## o-hafnium(IV) oxide (Pca21), defect pair of Sr substituting for Hf and C substituting for O, C1-symmetric defect at the 4-fold O site, q = -2
RPBE at r2SCAN's lattice results
C–O bond length at the defect: 1.597 Å

## HfZrO4 (hafnium zirconate) (Pc), defect pair of Y substituting for Zr and C substituting for O, polar ortho. phase, Hf and Zr (001) planes stacked alternately, O site of coordination number 4, net charge -1, C1 defect symmetry
RPBE at r2SCAN's lattice results
C–O bond length at the defect: 1.586 Å